With MACE-MPA-0 (machine-learned potential), we obtain for a neutral vacant cadmium site (VCd) in spinel CdCr2Se4 (Fd-3m) (28-atom cell, from the pure elements) an energy of formation of 1.4 eV.

With PET-OMat-S (machine-learned potential), we obtain for SiC7 (P-43m) a highest phonon frequency at q = 0 for the cell used in the calculation of 1197 cm^-1 and a mixing energy relative to Si and C in the Fd-3m structure of 419.6 meV per atom.

Calculations on IrRh2Sn (I4/mmm) with PET-MAD-S 1.6 (machine-learned potential) yield a heat of formation of -0.2 eV per atom.

With PBEsol, we obtain for the (010) surface of Hf3ZrCN (Amm2) (11.3 Å film) a work function φ of 3.5 eV.

Calculations on YScAuGa (P-43m) with PBEsol yield an a-axis lattice constant of 6.900 Å.

Calculations on a (110) surface slab of Nb (about 12 Å thick, with Ag for the outermost Nb) with PBE yield a theoretical E_gap of 0.0 eV.

With PBE, we obtain for the (001) surface of RbLiF2 (C2/c) (11.6 Å film) a VBM depth below vacuum of 6.0 eV.

Calculations on Ga2AlBAs4 (P3m1) with PBE+D3(BJ) (remark: doubtful: it includes the strain energy of another functional's geometry) yield a heat of formation of -0.1 eV per atom.

With PBE+D3(BJ), we obtain for a two-dimensional structure of ReSTe (P63mc) (2 layers) an energy of cleavage of 0.7 J m-2.

With r²SCAN, we obtain for a (100) film of AuAl (about 13 Å thick, with Sn for the outermost Al) a work function φ of 4.5 eV.

Calculations on a neutral vacant oxygen site (VO) (next to 2 Al and 2 In) in InAlO3 (R32) (40-atom cell, from the pure elements) with SevenNet-0 (machine-learned potential) yield an energy of formation of 3.4 eV.

Calculations on a (111) surface slab of NbZn3 (about 9 Å thick) with r²SCAN yield a work function φ of 4.3 eV.

Calculations on the (100) surface of α-cristobalite SiO2 (P43212) (10.2 Å film) with PBE yield a surface energy σ of 1.9 J m-2. Experimentally, SiO2 (amorphous) has a mean surface energy of 0.26 J/m² (siloxane (Si-O-Si) surface).

Calculations on a neutral hafnium antisite on the zirconium site (HfZr) (next to 6 N) in Hf3Zr3CN5 (P2/m) (24-atom cell) with r²SCAN yield a density of states within about 0.4 eV of the Fermi energy of 0.276 states/eV per atom.

With PBEsol, we obtain for ordered Na0.5Li0.5Nb2O5 (C2/m) a density of states within about 0.4 eV of the Fermi energy of 0.191 states/eV per atom.

Calculations on a perovskite MgGeO3(100) slab (7.7 Å film) with HSE06@PBE yield a VBM depth below vacuum of 7.9 eV.

Calculations on a two-dimensional structure of ordered In0.5Ga0.5S0.5Se0.5 (R3m) (1 layer) with PBE0 (remark: doubtful) yield a CBM depth below vacuum of 3.3 eV.

Calculations on a PtPdSi(10-10) slab (P-62m) (22.2 Å film) with PBEsol yield a density of states within about 0.2 eV of the Fermi energy of 0.221 states/eV per atom.

With MS2, we obtain for a sheet of Sn3H (with Cl for the outermost H) a work function φ of 6.2 eV.

With PBEsol, we obtain for a CsKSiF6(110) slab (F-43m) (9.1 Å film) a surface energy σ of 0.1 J m-2.

With LDA, we obtain for ordered PbZr0.5Ti0.5O3 (I4mm) a volume per atom of 13 Å³/atom.

Calculations on CdSnIBr3 (Cm) with rev-vdW-DF2 yield a heat of formation of -1.0 eV per atom.

With PBEsol, we obtain for a neutral P-on-Pt antisite (site 4 of 5) in Pt10Tl2AsP (Pmmm) (28-atom cell) a greatest distance moved by any host atom of 0.223 Å.

With PBE+D3(BJ), we obtain for ordered InTe0.5Se0.25S0.25 (Cm) an a-axis lattice constant of 16.92 Å, a b-axis length of 4.132 Å, a lattice constant c of 7.152 Å, a D_calc of 5.538 g/cm³, an average nearest-neighbor distance of 2.704 Å and a lattice parameter β (conventional cell) of 98.02 degrees.

Calculations on an ordered Ga0.4In0.6As(11-20) slab (R3m) (4.2 Å film) with PET-OMat-S+D3(BJ) (machine-learned potential) yield a surface energy σ of 0.6 J m-2.

Calculations on an ordered Al0.5Ga0.5P0.5As0.5(010) slab (Pmc21) (13.6 Å film) with MS2 (remark: doubtful: it includes the strain energy of another functional's geometry) yield a surface energy σ of 0.7 J m-2.

Calculations on palladium on the tin site (PdSn) (site 2 of 3) in HfSn3O8 (Pmmm) (1 in 6) with WC (remark: doubtful: it includes the strain energy of another functional's geometry) yield an energy of substitution of 4.3 eV.

With rSCAN, we obtain for an AgCl(10-10) slab (P63mc) (7.3 Å film) a VBM depth below vacuum of 6.5 eV. In the lab, AgCl (Fm-3m) shows an ionisation energy of 7.55 eV (UPS).

Calculations on a sheet of CuSnO2 (P4mm) (1 layer) with PBEsol+D3 yield a work function φ of 5.2 eV.

Calculations on the (0001) surface of TaGe2 (P6222) (6.7 Å film) with PBE yield a density of states within about 0.2 eV of the Fermi energy of 0.943 states/eV per atom.

Calculations on a neutral arsenic antisite on the indium site (AsIn) (site 2 of 2) in In2AlAs3 (P3m1) (24-atom cell) with PBEsol yield a theoretical HOMO-LUMO energy gap ΔEHL of 0.000 eV.

Calculations on a neutral vacant oxygen site (VO) in InLiO (Cmmm) (under -0.8% of biaxial strain in the (110) plane (on the ordered crystal's own axes), 24-atom cell, from the pure elements) with SevenNet-0 (machine-learned potential) yield an energy of formation of 2.2 eV.